{"compound": "CeBi3Ir4O14 (0001) surface", "space_group": "R-3m", "method": "r2SCAN meta-GGA", "surface energy σ [J/m^2]": 1.29}
{"compound": "HfFeNi4 (210) surface", "space_group": "F-43m", "method": "r2SCAN meta-GGA", "surface energy σ [J/m^2]": 2.46}
{"compound": "Mn2Cu3Ga (01-12) surface", "space_group": "R-3m", "method": "r2SCAN meta-GGA", "surface energy σ [J/m^2]": 1.90}
{"compound": "OsSb2O6 (210) surface", "space_group": "P-1", "method": "r2SCAN meta-GGA", "surface energy σ [J/m^2]": 0.83}
{"compound": "Bi2Be3Cl12 (201) surface", "space_group": "Amm2", "method": "r2SCAN+rVV10", "remark": "perhaps lowered by a distortion", "surface energy σ [J/m^2]": 0.21}
{"compound": "Ag2RuCO2F6 (001) surface", "space_group": "P-1", "method": "r2SCAN meta-GGA", "surface energy σ [J/m^2]": 0.07}
{"compound": "Ni3Pt4 (001) surface", "space_group": "I4/mmm", "method": "r2SCAN meta-GGA", "surface energy σ [J/m^2]": 1.79}
{"compound": "Si2N3H (0001) surface", "space_group": "P6_3/m", "method": "r2SCAN+rVV10", "surface energy σ [J/m^2]": 1.95}
{"compound": "CoNi6Ga (112) surface", "space_group": "P4/mmm", "method": "r2SCAN meta-GGA", "surface energy σ [J/m^2]": 2.01}
{"compound": "LiBe4In4Al5Si6N20", "space_group": "Pc", "system": "(110) surface", "method": "r2SCAN meta-GGA", "remark": "perhaps lowered by a distortion", "surface energy σ [J/m^2]": 2.23}
{"compound": "Nb10V14GaSn7H2", "space_group": "Pmmm", "system": "(102) surface", "method": "r2SCAN meta-GGA", "surface energy σ [J/m^2]": 1.96}
{"compound": "VRu3Si2", "space_group": "P-3m1", "system": "(10-10) surface", "method": "r2SCAN meta-GGA", "surface energy σ [J/m^2]": 2.11}
{"compound": "Bi2OS2 (001) surface", "space_group": "P4/nmm", "method": "r2SCAN+rVV10", "surface energy σ [J/m^2]": 0.30}
{"compound": "YCoSi", "space_group": "P63/mmc", "system": "(10-13) surface", "method": "r2SCAN meta-GGA", "surface energy σ [J/m^2]": 1.49}
{"compound": "In3Ti2S8 (101) surface", "space_group": "Imm2", "method": "r2SCAN meta-GGA", "surface energy σ [J/m^2]": 0.25}
{"compound": "LiMgSc5V2N8 (0001) surface", "space_group": "P3m1", "method": "DFT (PBEsol)", "surface energy σ [J/m^2]": 0.34}